According to GGA-PBEsol, In2CuAu3Sn3 [P3m1] has an atomic volume of 22.5 Å³ per atom.

At the HSE12 level, CaLa2RhO6 [#148] shows a maximum spin magnetic moment on a single atom of 0.775 μ_B.

According to PBEsol+DMFT, Co2Sb3 [#167] (constrained to the Mo2Sb3 lattice) has a largest paramagnetic-state d-shell local moment at long times of 0.224 μ_B, a largest instantaneous d-shell moment m_inst of 1.407 μ_B and a quasi-particle mass in units of the bare band mass of 1.354.

At the HSE level, Sn2ZrS4Te2 [#164] (under uniaxial strain of -1.5% in the [11-20] direction) shows a computed bandgap energy of 0.00 eV.